DFT results

In4Al5GaAs8Bi2 (space group C2, no. 5) was studied in PET-OMat-S (machine-learned potential), where its G_Hill equals 29.35 GPa, its Young's modulus (Voigt–Reuss–Hill average) equals 73.97 GPa, its maximum zone-centre phonon frequency ω_max of the modelled cell equals 337.1 cm-1, its ΔE_mix vs. I-4m2 In2Al3As4Bi and I-4m2 In2Ga3As4Bi equals -2.947 meV per atom, its VRH Poisson's ratio equals 0.260 and its v_L (polycrystal) equals 4.240 km/s.
Within HSE06, the (010) surface plane of GaAg2S3 (space group Cc, no. 9) (t_film = 12.0 Å) (remark: doubtful: it includes the strain energy of another functional's geometry) is found to have a surface energy γ of 0.42 J/m^2.
The (010) surface plane of Al2GaAsSb2 (space group Cm, no. 8) (t_film = 6.4 Å) was studied in WC, where its valence band maximum below the vacuum level equals 4.99 eV.
Within PBEsol, MnTiSb (space group P4/nmm, no. 129) is found to have an electronic DOS in a window of about ±0.2 eV centered on the Fermi energy of 0.582 states/eV per atom, a G_Hill of 48.36 GPa, a Young's modulus (Voigt–Reuss–Hill average) of 128.6 GPa, an elastic stiffness coefficient c11 of 208.0 GPa, an elastic stiffness coefficient c12 of 93.53 GPa and an elastic stiffness coefficient c13 of 73.17 GPa.
Within PBEsol, a (110)-oriented slab of CoNbTi2 (~8 Å thick, indexed on the ordered crystal's axes) is found to have a length of lattice vector a of 4.245 Å, a unit-cell edge length b of 6.525 Å, an average nearest-neighbour interatomic distance of 2.515 Å and a separation of the outermost nuclei along the surface normal of 6.412 Å.
NaMg2InSe4 (space group I-42m) was studied in r2SCAN, where its formation energy equals -1.22 eV atom⁻¹.
Within r2SCAN+rVV10, N on the O site (site 4 of 5) in TiAlScO5 (space group Cmc21, no. 36) (substituted fraction x = 1/30) is found to have a net spin magnetic moment per cell of 1 μ_B and a maximum site-projected spin moment of 0.666 μ_B.
Within r2SCAN+rVV10, a neutral V vacancy (site 5 of 7) in V13Cr3 (space group Amm2) (32-atom cell, Cr-rich) is found to have a formation energy E_f of 3.21 eV.
Ca2Cu2Ga (space group Immm) was studied in LDA, where its formation energy equals -0.30 eV atom⁻¹.
Within optB88-vdW, the (101) surface plane of W3Nb2Ta (space group P4/mmm, no. 123) (t_film = 12.2 Å) is found to have an electronic DOS in a window of about ±0.2 eV centered on the Fermi energy of 0.880 states/eV per atom.
The neutral vanadium self-interstitial in VHf2Ba3O9 (space group P-3m1, no. 164) (supercell size: 30 atoms) was studied in HSE06, where its net spin magnetic moment per cell equals 7 μ_B and its maximum site-projected spin moment equals 2.130 μ_B.
Within PBEsol, C on the N site in FeBa3N3 (space group P63/m, no. 176) (substituted fraction x = 1/12) is found to have a length of lattice vector a of 7.949 Å, a c of 5.506 Å, a mean dopant–nearest-neighbour distance of 1.667 Å and a volume change per atom of 0.832 %.
Within PBEsol, the neutral Pb self-interstitial in VPbO3Cl (space group Pnma, no. 62) (supercell size: 48 atoms) is found to have a net spin magnetic moment per cell of 2 μ_B and a maximum site-projected spin moment of 0.401 μ_B.
The neutral As vacancy (site 2 of 2) in seligmannite (PbCuAsS3) (supercell size: 24 atoms) was studied in PBEsol (remark: doubtful), where its net spin magnetic moment per cell equals 0.482 μ_B and its maximum site-projected spin moment equals 0.110 μ_B.
Within PBEsol, Al on the Mg site in IrMgP (space group Pnma, no. 62) (substituted fraction x = 1/8) is found to have an electronic DOS in a window of about ±0.4 eV centered on the Fermi energy of 0.341 states/eV per atom.
A neutral B interstitial defect in Zr9Hf3O4 (space group R32, no. 155) (supercell size: 32 atoms) was studied in r2SCAN, where its electronic DOS in a window of about ±0.4 eV centered on the Fermi energy equals 0.577 states/eV per atom.
Within HSE06, InAl7Ir2Ba2 (space group P2/m, no. 10) is found to have a V/N of 22.0 A^3/atom.
Within SevenNet-0 (machine-learned potential), the (010) surface plane of Al5Rh6Hf (space group Cmmm, no. 65) (t_film = 6.3 Å) is found to have a surface energy γ of 1.71 J/m^2.
Within PBEsol, the neutral N vacancy (site 1 of 3) in Al3In2Sc3N8 (space group P2/m, no. 10) (supercell size: 32 atoms) is found to have a calculated maximum bandgap in the neighbourhood of the Fermi energy of 0.702 eV and a calculated HOMO-LUMO gap of 0.000 eV.
Al6In3B2C (space group C2/m, no. 12) was studied in HSE06, where its formation energy equals 0.11 eV atom⁻¹.
Within rVV10, a neutral Te antisite on the Se site (site 1 of 4) in Mn3Se4Te2 (space group P3m1, no. 156) (supercell size: 36 atoms) is found to have an electronic DOS in a window of about ±0.4 eV centered on the Fermi energy of 0.625 states/eV per atom, a spin polarization ratio near the Fermi energy of -5.91 %, a net spin magnetic moment per cell of 35.29 μ_B and a maximum site-projected spin moment of 3.157 μ_B.
Within PBEsol, a neutral Se-on-Mo antisite (site 3 of 4) in a sheet of TiMo4S8Se2 (30-atom cell, from the pure elements) is found to have a formation energy E_f of 5.91 eV.
The neutral I vacancy (site 2 of 2) in SnI2O6F2 (space group P21, no. 4) (44-atom simulation cell, with respect to the elemental phases) was studied in rVV10, where its formation energy E_f equals 4.04 eV.
A neutral Pd-on-Ca antisite in Ca2Pt3PdSi4 (space group C222) (30-atom cell) was studied in r2SCAN, where its electronic DOS in a window of about ±0.4 eV centered on the Fermi energy equals 0.400 states/eV per atom.
Within r2SCAN, the (100) surface plane of In3PtBa (space group P4/nmm, no. 129) (t_film = 4.8 Å) is found to have a workfunction of 3.15 eV.
Within HSE06, a neutral Al antisite on the Cu site in Al3CuAgPt (space group Pmm2, no. 25) (24-atom simulation cell, with respect to the elemental phases) (remark: doubtful: it includes the strain energy of another functional's geometry) is found to have a formation energy E_f of 0.23 eV.
The (010) surface plane of Sc3As2 (space group Pnma, no. 62) (t_film = 5.8 Å) was studied in HSE06, where its calculated bandgap equals 0.00 eV.
A neutral H interstitial defect in Ca2K2PAs (space group P4mm, no. 99) (supercell size: 24 atoms) was studied in r2SCAN+D3(BJ)-ATM, where its net spin magnetic moment per cell equals 1 μ_B and its maximum site-projected spin moment equals 0.236 μ_B.
Within HSE06, Zr substituting for Cd in CdSe (space group Fm-3m) (1 in 27) is found to have a substitutional energy of -2.09 eV.
The (100) surface plane of chromium diphosphide (space group C2/m, no. 12) (t_film = 14.1 Å) was studied in OFR2 (remark: doubtful: it includes the strain energy of another functional's geometry), where its surface energy γ equals 1.53 J/m^2.
Within PBEsol+D3, the (001) surface plane of CuAgO2 (space group P21/c, no. 14) (t_film = 4.8 Å) (remark: doubtful: it includes the strain energy of another functional's geometry) is found to have a surface energy γ of 1.33 J/m^2.
Within OFR2, Al2IrO6 (space group P42/mnm, no. 136) is found to have an electronic DOS in a window of about ±0.4 eV centered on the Fermi energy of 0.417 states/eV per atom.